r²SCAN predicts that inverse spinel nickel manganite in P4$_1$22, No. 91 has a density ρ of 5.30 g/cc, a decomposition energy ΔE$_d$ (compound minus competing phases) of -7 meV/atom and a cohesive energy per atom of 5.05 eV atom⁻¹.
r²SCAN gives LaMn$_3$Ni$_2$ in P6/mmm, No. 191 a formation energy of -0.20 eV atom⁻¹.
r²SCAN predicts that AgIrF$_7$ in C2, No. 5 has a calculated minimum direct band gap of 0.20 eV.
r²SCAN with spin-orbit coupling predicts that Cs2Li2HfTe4 in C222 has a r2SCAN Rashba coefficient α$_R$ at the CBM of 0.09 eV Å, a uniaxial spin fraction at the CB edge (r2SCAN) of 51 %, an overall proportion of CBM spin polarization along one axis from r2SCAN of 51 % and a valley splitting at the valence band maximum (r2SCAN) of 0.000 meV.
HSE gives bismuth orthoborate in P2$_1$3, No. 198 a net magnetization of 0.00 μ_B/atom.
GGA-PBE gives NaCl-type radium sulfide a calculated band-gap energy of 2.44 eV.
Experimentally, LuBr3 (rhombohedral, R-3) has a density of 5.17 g/cm³. r²SCAN+rVV10 predicts that lutetium bromide in R$\bar{3}$c, No. 167 has a density ρ of 5.59 g/cc, a decomposition energy ΔE$_d$ (compound minus competing phases) of 45 meV/atom and a cohesive energy per atom of 4.25 eV atom⁻¹.
rev-vdW-DF2 gives YZrN in R$\bar{3}$m, No. 166 (no spin) a formation energy of -1.23 eV atom⁻¹.